First-principles data

TPSS run on InAlSb2 (space group P-4m2) finished: calculated direct band gap = 0.567 eV
GGA-PBE run on MgZnSe2 (space group R-3m, rhombohedral) finished: calculated direct band gap = 0.621 eV
PBE+D3(BJ) run on Ga2AlP2As (space group Imm2, orthorhombic) finished: calculated direct band gap = 1.780 eV
HSE06 hybrid DFT run on Al3PAs2 (space group P3m1, trigonal), (0001) in-plane biaxial strain of +1.2% finished: calculated direct band gap = 2.794 eV
HSE06 hybrid DFT run on SnSe2, sheet, -1.5% biaxial strain in its plane finished: calculated direct band gap = 1.864 eV
r2SCAN+rVV10 run on BaSrZn2O2S2 (space group Amm2, orthorhombic), (001) in-plane biaxial strain of -0.75% finished: calculated direct band gap = 3.078 eV
GGA-PBEsol run on GeSi3O8 (space group C2, monoclinic), -1% [010] uniaxial strain finished: calculated direct band gap = 4.772 eV
HSE06@PBE run on NaCl-type cesium iodide, (111) in-plane biaxial strain of +2% finished: calculated direct band gap = 4.871 eV; vs expt.: unstrained CsI (CsCl type, Pm-3m): band gap = 6.1 eV (mostly low-temperature values)
HSE06 hybrid DFT run on ScN (scandium nitride) (space group P63/mmc, hexagonal) finished: calculated direct band gap = 2.249 eV; vs expt.: ScN (rock-salt, Fm-3m): smallest direct gap = 2.1 eV
GW (G0W0 from PBEsol) run on WO3 (space group P4/nmm) finished: calculated direct band gap = 1.218 eV; vs expt.: WO3 (P21/c): smallest direct gap = 3.5 eV (direct optical gap, photoelectrochemical)
r2SCAN meta-GGA run on Li2O (space group Fm-3m), at 4.5 GPa finished: calculated direct band gap = 6.749 eV
HSE06@PBE run on KHF2 (potassium bifluoride) (space group I4/mcm, tetragonal), [100] axis strained by +1.5%, remaining dimensions unchanged finished: calculated direct band gap = 9.775 eV